{"formula": "(010) orthorhombic AlBN₂ surface", "sg": "Pmc2₁, no. 26", "case": "thickness t = 5.0 Å", "xc": "HSE06@PBE", "ionization potential (IP) [eV]": 6.06}
{"formula": "β′-AgZn", "sg": "Pm-3m", "xc": "DFT (PBEsol)", "remark": "doubtful", "average DOS within approximately ±0.4 eV of the Fermi level [states/eV per atom]": 0.242}
{"formula": "monoclinic GeSi₂N₄", "sg": "P2₁/m, no. 11", "case": "neutral nitrogen-site vacancy (site 2 of 4), simulation box of 28 atoms", "xc": "HSE06 hybrid DFT", "remark": "doubtful", "net spin magnetization integrated over the cell [μ_B]": 0.000, "largest local magnetic moment (spin contribution) [μ_B]": 0.000}
{"formula": "argutite (germanium dioxide)", "case": "(001) surface plane, thickness t = 7.2 Å", "xc": "DFT (PBEsol)", "electron affinity χ [eV]": 6.46}
{"formula": "rhombohedral AuCrS₂", "sg": "R3̄m, no. 166", "case": "neutral sulfur-site vacancy, 32 atoms per supercell, pure elements as reference", "xc": "r2SCAN meta-GGA", "remark": "doubtful: it includes the strain energy of another functional's geometry", "E_f [eV]": 2.36}
{"formula": "Sc3Ga2N5", "sg": "I4/mmm", "xc": "DFT (PBEsol)", "average volume per atom [Å³/atom]": 10.5}
{"formula": "CrO2", "case": "(100) film, about 9 Å thick, with Se for the outermost O", "xc": "DFT (PBE)", "work function Φ [eV]": 5.33}
{"formula": "NbWMoC3", "sg": "P3m1", "xc": "DFT (PBE)", "unit-cell parameter a [angstrom]": 2.959, "lattice parameter c [angstrom]": 8.571}